Calculated properties

[r2SCAN] PbBrCl3 (space group P21/c): electronic permittivity = 4.51